DFT results

1. amorphous InGaZnO4 bearing 6.9 OH groups per square nanometer, C atom (in C6H18N3Si; bonded to 3 H and N; one of 6 alike) of reacted SiH(NMe2)3 (split into C6H18N3Si (on O) and H (on Ga)), adsorbed at an areal density of 0.86/nm²: HSE06 ΔSCF on r2SCAN+rVV10 geometries (remark: not checked against measurements; one small patch, and a learned potential made the glass; the surface is metastable, as it has a lower form; other products may be lower) C 1s XPS chemical shift vs. gas-phase SiH[N(CH3)2]3 (C bonded to 3 H and N) -0.33 eV
2. gaseous Ti(NH3)⁺, cation of: amminetitanium: ωB97M-V//ωB97X-D3(BJ) multiplicity of the most stable spin state 4
3. a single W adatom on Mo(110): r2SCAN+rVV10 (remark: this method missed its lab check on metal adatoms) adatom adsorption energy, E_ads = E(slab+atom) − E(slab) − E(atom) -6.472 eV
4. uncovered Cu(111) compared with a SiOCH surrogate, methylated amorphous SiO2 carrying 2.8 Si-bound CH3 and 1.4 OH per nm², initial uptake of RuO4 after the inhibitor acetic acid (100 Pa; a layer with a one-molecule gap in each cell wherever it stays, which leaves SiOCH with none), precursor gas at 10 Pa: transition-state theory on optB88-vdW//r2SCAN+rVV10 (no better than guessing on published processes) (remark: r2SCAN+rVV10 missed its lab check on sticking probabilities; first steps on ideal surfaces, not a film's selectivity; one patch of a glass that a learned potential made; the limits are for a further step that takes 1 s or no time; the slab may have a lower form; this approach missed its lab check on selectivity; uptake on Cu(111) is rough; uptake on SiOCH may be too low) lower limit of log10 of the uptake-rate ratio Cu(111)/SiOCH at 250 °C -0.8, lower limit of log10 of the uptake-rate ratio Cu(111)/SiOCH at 350 °C -2.6, upper limit of log10(R_Cu(111)/R_SiOCH) for uptake at 250 °C 10.5, upper limit of log10(R_Cu(111)/R_SiOCH) for uptake at 350 °C 9.5